Computed values

LAK on r2SCAN geometries gives an O atom (bonded to 3 In and 1 Zn; to 2 In and 1 Zn without the defect; 3.29 Å from the defect) at an O vacancy holding one H (charge -1; as H on metal; the missing O was bonded to 2 In and 1 Zn; nearest metals In at 1.9 Å, Zn at 2.2 Å, In at 2.2 Å, Ga at 3.3 Å and Ga at 3.6 Å) in amorphous InGaZnO<sub>4</sub> (remark: such values missed their lab check; a learned potential made the glass; it may ionize in a larger cell; metals trap two of the electrons, and in HSE06 such forms are almost never as stable as charge +1; includes a lasting rearrangement of the glass) a ¹⁷O quadrupole coupling constant (C_Q) of 1.83 MHz.